First-principles data

When vacancy-mediated copper diffusion in NbSi₂ in P6₂22 (substitutional on the Nb site, paired with V_Nb) is calculated with DFT (r2SCAN), the Bader charge of Cu in the lowest-energy configuration is 0.05 e, the m_Cu, lowest-energy state is 0 μ_B, the defect relaxation volume in the ground state is -6.5 Å^3, the shortest Cu–Si interatomic distance in the most stable configuration is 2.51 angstrom and the shortest Cu–Nb interatomic distance in the most stable configuration is 3.03 angstrom. We ran r²SCAN on r²SCAN+rVV10 geometries on a surface Cu atom (bonded to H and 8 Cu; level with the adsorbate-free surface's top heavy atom; one of 4 alike) beside reacted trisilylamine (split into H8NSi3 (on Cu) and H (on Cu)) on clean Cu(100) surface (θ = 0.99 nm⁻²) (remark: other products may be lower) and found that its initial-state Bader charge of Cu (no core hole) is 0.05 e, its net Bader charge of the core-ionized copper atom, core-hole charge included is 0.52 e and its spread of the Cu 2p3/2 initial-state shifts across like atoms (highest minus lowest) is 0.20 eV.